Within ωB97X-D3(BJ), gaseous SiF3(OSiH3)⁻ (doublet, anion of: trifluoro(siloxy)silane) (remark: the ion is at best metastable) is found to have a largest F-Si-O angle (at the central atom) of 162 degrees.
An In atom (bonded to 5 O; 2.70 Å from the defect) at interstitial H (charge -1; as a hydroxyl; nearest metals In at 2.7 Å, In at 2.7 Å, In at 2.7 Å, In at 2.8 Å and In at 2.9 Å) in a-InGaO (In:Ga = 3:1) was studied in r2SCAN (remark: not checked against measurements; a learned potential made the glass; it may ionize in a larger cell; metals trap two of the electrons, and in HSE06 such forms are almost never as stable as charge +1; without the cell's charged background, about 0.2 eV higher per unit of positive charge; with the core hole its sign may differ), where its In 1s BE shift (initial state only) vs. mean In BE of the defect-free film equals 0.54 eV and its change in the atom's initial-state In 1s binding energy on introducing the defect equals 0.50 eV.
gaseous TiCl3(NH2) (name: amidotrichlorotitanium) was studied in ωB97M-V//ωB97X-D3(BJ), where its energy change of the cation on relaxation from the neutral geometry equals -0.65 eV and its anion relaxation energy (E_relaxed − E_neutral geometry) equals -0.54 eV.
A surface Cl atom (bonded to Mo of the adsorbate; 2.4 Å above the adsorbate-free surface's top heavy atom) beside reacted MoO2Cl2 (turned into Cl3MoO2 (with Cl from the slab, on Si)) on Cl-terminated Si(100)-(2×1) (one Cl per dimer atom) (coverage 0.85 per nm²) was studied in r²SCAN on r²SCAN+rVV10 geometries (remark: other products may be lower), where its Bader effective charge of chlorine in the ground state equals -0.42 e.